Wadsley–Roth Nb9O21(PO4) (No. 82) | r²SCAN | high-frequency relative permittivity 4.99 | minimum optical vibrational frequency -150 1/cm | maximum zone-center phonon frequency with LO-TO splitting 1111 1/cm | maximum principal refractive index n_max 2.25 | largest principal value of Z*(Nb) 11.02 e
RbB2F7 (No. 15) | r²SCAN | high-frequency relative permittivity 1.72
NaZnP (P63/mmc) | r²SCAN | high-frequency relative permittivity 7.89 | minimum optical vibrational frequency 65 1/cm | maximum zone-center phonon frequency with LO-TO splitting 391 1/cm | ν(Na) for oscillation in unison with its own images 147 1/cm
RbNaSiO3 (Cmce) | r²SCAN | high-frequency relative permittivity 2.31 | frequency of the softest optical mode at the Brillouin-zone center -95 1/cm | maximum zone-center phonon frequency with LO-TO splitting 1083 1/cm
Li2O2 (No. 64) | r²SCAN | high-frequency relative permittivity 2.61 | minimum optical vibrational frequency -94 1/cm | maximum zone-center phonon frequency with LO-TO splitting 916 1/cm
tetragonal BaTiO3 (P4mm) | HSE | high-frequency relative permittivity 4.91 | frequency of the softest optical mode at the Brillouin-zone center -121 1/cm | maximum zone-center phonon frequency with LO-TO splitting 773 1/cm [measured: electronic permittivity = 5.8 (from n squared)]
monoclinic GeAs | r²SCAN | high-frequency relative permittivity 13.12
Li5I2Br3 (No. 139) | r²SCAN | high-frequency relative permittivity 3.42 | frequency of the softest optical mode at the Brillouin-zone center 33 1/cm | maximum zone-center phonon frequency with LO-TO splitting 361 1/cm | total width Δω of the hyperbolic spectral ranges 262 1/cm | wavenumber of the lowest infrared-active vibration 33 1/cm
Pb2CdF6 (No. 164) | r²SCAN | high-frequency relative permittivity 3.06 | frequency of the softest optical mode at the Brillouin-zone center 46 1/cm | maximum zone-center phonon frequency with LO-TO splitting 391 1/cm | average frequency of the IR-active modes 129 1/cm
CsSbS2 (No. 15) | r²SCAN | high-frequency relative permittivity 4.34 | frequency of the softest optical mode at the Brillouin-zone center 23 1/cm | maximum zone-center phonon frequency with LO-TO splitting 353 1/cm
PbClF (No. 189) | r²SCAN | high-frequency relative permittivity 4.61
SrS4O13 (No. 1) | r²SCAN | high-frequency relative permittivity 2.36
RbHClF (No. 46) | r²SCAN | high-frequency relative permittivity 2.15 | frequency of the softest optical mode at the Brillouin-zone center 43 1/cm | maximum zone-center phonon frequency with LO-TO splitting 2685 1/cm | average frequency of the IR-active modes 69 1/cm
IrSI (No. 216) | r²SCAN | high-frequency relative permittivity 8.42 | frequency of the softest optical mode at the Brillouin-zone center 70 1/cm | maximum zone-center phonon frequency with LO-TO splitting 378 1/cm | inverse effective dielectric constant (1/ε∞ − 1/ε_0) 0.0065
KAlSi2O6 (I41/a) | r²SCAN | high-frequency relative permittivity 2.29 [measured: electronic permittivity = 2.27 (leucite, above 10^12 Hz)]
RbTlTiO3 (No. 63) | r²SCAN | high-frequency relative permittivity 3.84 | frequency of the softest optical mode at the Brillouin-zone center 43 1/cm | maximum zone-center phonon frequency with LO-TO splitting 842 1/cm
TaO2F (No. 51) | HSE | high-frequency relative permittivity 3.55 | frequency of the softest optical mode at the Brillouin-zone center 41 1/cm | maximum zone-center phonon frequency with LO-TO splitting 1058 1/cm
RbKPdTe2 (No. 44) | r²SCAN | high-frequency relative permittivity 6.65
BaSrMg2S4 (Cm) | r²SCAN | high-frequency relative permittivity 4.38
AlRhO3 (No. 194) | r²SCAN | high-frequency relative permittivity 5.58 | frequency of the softest optical mode at the Brillouin-zone center 98 1/cm | maximum zone-center phonon frequency with LO-TO splitting 785 1/cm | average frequency of the IR-active modes 461 1/cm
PbBO2F (No. 4) | r²SCAN | high-frequency relative permittivity 3.26 | frequency of the softest optical mode at the Brillouin-zone center 37 1/cm | maximum zone-center phonon frequency with LO-TO splitting 1563 1/cm | average frequency of the IR-active modes 68 1/cm
ThOTe (No. 129) | r²SCAN | high-frequency relative permittivity 9.76
Tl3MoH5TeO9 (No. 1) | r²SCAN | high-frequency relative permittivity 3.90
AgScS2 (C2) | r²SCAN | high-frequency relative permittivity 8.07 | minimum optical vibrational frequency 44 1/cm | maximum zone-center phonon frequency with LO-TO splitting 373 1/cm | ν(Ag) for oscillation in unison with its own images 76 1/cm
PbLaO2Br (Cmcm) | HSE | high-frequency relative permittivity 4.49 | frequency of the softest optical mode at the Brillouin-zone center 58 1/cm | maximum zone-center phonon frequency with LO-TO splitting 552 1/cm
SrTiN2 (No. 129) | r²SCAN | high-frequency relative permittivity 7.24 | minimum optical vibrational frequency 113 1/cm | maximum zone-center phonon frequency with LO-TO splitting 848 1/cm | ν(Sr) for oscillation in unison with its own images 129 1/cm
Rb2I6BrCl (No. 1) | r²SCAN | high-frequency relative permittivity 4.16
TaOI2 (No. 12) | r²SCAN | high-frequency relative permittivity 6.47
BaSrTi2O6 (R3m) | r²SCAN | high-frequency relative permittivity 5.38 | frequency of the softest optical mode at the Brillouin-zone center 102 1/cm | maximum zone-center phonon frequency with LO-TO splitting 805 1/cm | average frequency of the IR-active modes 153 1/cm [measured: Ba0.5Sr0.5TiO3 (alloy, Pm-3m): electronic permittivity = 5.48 (298 K, square of refractive index, film deposited at 50% OMR, refractive index squared)]
K3SbSe4 (No. 217) | r²SCAN | high-frequency relative permittivity 4.51
BiInMoO6 (No. 29) | r²SCAN | high-frequency relative permittivity 5.38 | frequency of the softest optical mode at the Brillouin-zone center 43 1/cm | maximum zone-center phonon frequency with LO-TO splitting 915 1/cm | average frequency of the IR-active modes 97 1/cm
Rb2Na3Nb5O15 (No. 161) | r²SCAN | high-frequency relative permittivity 4.90